Computed values

Ca2IrSi (Amm2); DFT (r2SCAN); density of states within about 0.2 eV of the Fermi level: 0.437 states/eV per atom; mean Fermi velocity: 4.522 10⁵ m/s; Drude plasma energy (mean over directions): 3.777 eV; resistivity times mean free path, ρλ (mean over directions): 20.58 10⁻¹⁶ Ω m²
ordered Ga0.75Al0.25P0.25As0.75 (R3m), +1.2% biaxial strain in the (11-20) plane; hybrid DFT (HSE06) (remark: without LO-TO splitting); highest zone-center phonon: 378 cm-1
MnPt2Ta (Fmmm); DFT (PBEsol); volume: 15 Å³/atom
BaSrRu4Ge2AsP (Amm2); hybrid DFT (HSE06); longitudinal speed of sound in a polycrystal: 4.615 km/s; transverse speed of sound in a polycrystal: 2.877 km/s; elastic Debye temperature: 349.7 K